Computed values

Formula; Symmetry; Method; Result; experimental value
Tl3GdBr6; No. 5; r2SCAN+rVV10; "b-axis hole effective mass 0.87 mₑ; hole effective mass at 7° from the normal to the bc plane 1.4 mₑ; hole effective mass at 7° from the c axis 2.5 mₑ"; -
C7H12N12O4S; No. 2; r2SCAN+rVV10; "hole effective mass along a direction 31° from [1−11] 6.0 mₑ; hole effective mass along a direction 9° from [1−1−1] 10 mₑ; hole effective mass along a direction 26° from [11−1] 32 mₑ"; -
C5H9Br3O2; No. 11; r2SCAN+rVV10; "m_h* (5° from a) 1.5 mₑ; b-axis hole effective mass 9.2 mₑ; valence-band hole effective mass at an angle of 5° to the reciprocal axis c* 24 mₑ"; -
NiWO4 (nickel(II) tungstate); No. 14; r2SCAN+U; "valence-band hole effective mass at an angle of 6° to the reciprocal axis c* 1.1 mₑ; b-axis hole effective mass 2.8 mₑ; m_h* (6° from a) 3.5 mₑ"; -
GeO2 (germania); No. 70; r²SCAN; "b-axis hole effective mass 3.2 mₑ; hole mass along the a-axis 5.8 mₑ; hole eff. mass (c direction) 14 mₑ"; -
Li2AgRhF8; Cmmm; r²SCAN; "hole eff. mass (c direction) 2.3 mₑ; hole mass along the a-axis 2.6 mₑ"; -
CdZn2(PO4)2; No. 2; r²SCAN; "valence-band hole effective mass at an angle of 12° to the reciprocal axis c* 1.1 mₑ; hole effective mass at 14° from the normal to the bc plane 2.2 mₑ; hole effective mass m_h* at 6° from [010] 3.1 mₑ"; -
rhombohedral silver bismuth selenide; -; r²SCAN; "in-plane (ab) hole effective mass 0.27 mₑ; hole eff. mass (c direction) 0.30 mₑ"; -
NaSb2F7·H2O; No. 14; r²SCAN; "hole effective mass along a direction 18° from [101] 2.0 mₑ; b-axis hole effective mass 3.3 mₑ; hole effective mass along a direction 29° from [10−1] 14 mₑ"; -
BaSiB2Se6; No. 1; r²SCAN; "hole effective mass along a direction 22° from [111] 0.73 mₑ; hole effective mass along a direction 16° from [1−11] 2.9 mₑ; hole effective mass along a direction 17° from [10−1] 4.8 mₑ"; -
NiGa2Se4; No. 1; r²SCAN; "hole effective mass at 17° from the normal to the bc plane 1.6 mₑ; hole effective mass along a direction 5° from [111] 2.0 mₑ; hole effective mass along a direction 26° from [01−1] 2.4 mₑ"; -
Ba(SeH)F; No. 38; r²SCAN; "b-axis hole effective mass 0.39 mₑ; hole eff. mass (c direction) 2.3 mₑ; hole mass along the a-axis 2.5 mₑ"; -
RbTl2HoBr6; No. 146; r2SCAN+rVV10; "in-plane (ab) hole effective mass 2.8 mₑ; hole eff. mass (c direction) 15 mₑ"; -
PbTe; P63/mmc; r2SCAN+rVV10; "in-plane (ab) hole effective mass 0.53 mₑ; hole eff. mass (c direction) 0.22 mₑ"; PbTe (halite, Fm-3m): hole mass = 0.14 m_e (density-of-states), hole mass = 0.2 m_e (300 K)
NaLi6TaO6; No. 166; r²SCAN; "in-plane (ab) hole effective mass 1.6 mₑ; hole eff. mass (c direction) 4.7 mₑ"; -
UBr2F; R3m; r2SCAN+rVV10; in-plane (ab) hole effective mass 21 mₑ; -
RaZn2Si2O7; No. 63; r²SCAN; "hole eff. mass (c direction) 1.4 mₑ; b-axis hole effective mass 4.5 mₑ; hole mass along the a-axis 4.8 mₑ"; -
Cs3KNa2As2; No. 156; r2SCAN+rVV10; "in-plane (ab) hole effective mass 4.0 mₑ; hole eff. mass (c direction) 4.3 mₑ"; -
Sr6Bi2AsP; P21/c; r2SCAN+rVV10; "valence-band hole effective mass at an angle of 7° to the reciprocal axis c* 0.62 mₑ; b-axis hole effective mass 1.3 mₑ; m_h* (7° from a) 2.4 mₑ"; -
Lu2S3 (lutetium(III) sulfide); No. 167; r²SCAN; "in-plane (ab) hole effective mass 1.0 mₑ; hole eff. mass (c direction) 1.1 mₑ"; -
NdMnPO; No. 129; r²SCAN; "in-plane (ab) hole effective mass 0.75 mₑ; hole eff. mass (c direction) 16 mₑ"; -
KGaHfCl6; No. 163; r2SCAN+rVV10; "in-plane (ab) hole effective mass 0.74 mₑ; hole eff. mass (c direction) 1.1 mₑ"; -
Rb3Tl3CrBr8; C2/m; r2SCAN+U+rVV10; "m_h* (4° from a) 7.0 mₑ; b-axis hole effective mass 19 mₑ; valence-band hole effective mass at an angle of 4° to the reciprocal axis c* 49 mₑ"; -
Pb9TiO11; No. 75; r2SCAN+rVV10; "in-plane (ab) hole effective mass 2.2 mₑ; hole eff. mass (c direction) 2.3 mₑ"; -
SrInPaO5; No. 15; r²SCAN; "hole effective mass at 7° from the normal to the bc plane 0.74 mₑ; b-axis hole effective mass 1.8 mₑ; hole effective mass at 7° from the c axis 8.6 mₑ"; -
C3H16As2N2O8; No. 15; r2SCAN+rVV10; "hole effective mass at 17° from the c axis 25 mₑ; b-axis hole effective mass 43 mₑ"; -
RbAgBrCl; No. 63; r2SCAN+rVV10; "hole eff. mass (c direction) 0.47 mₑ; hole mass along the a-axis 5.5 mₑ; b-axis hole effective mass 8.9 mₑ"; -
K2CuGeBr5; Cmc21; r2SCAN+rVV10; "hole mass along the a-axis 1.1 mₑ; hole eff. mass (c direction) 3.9 mₑ"; -
Ba2NCl; No. 160; r2SCAN+rVV10; "in-plane (ab) hole effective mass 4.9 mₑ; hole eff. mass (c direction) 44 mₑ"; -
K3AsBr6; P21/c; r2SCAN+rVV10; "valence-band hole effective mass at an angle of 8° to the reciprocal axis c* 4.2 mₑ; m_h* (8° from a) 5.9 mₑ; b-axis hole effective mass 7.7 mₑ"; -
Cs2TaSBr5; No. 107; r2SCAN+rVV10; "in-plane (ab) hole effective mass 3.1 mₑ; hole eff. mass (c direction) 1.1 mₑ"; -
Ra2CuPoO6; No. 139; r²SCAN; "in-plane (ab) hole effective mass 2.1 mₑ; hole eff. mass (c direction) 0.77 mₑ"; -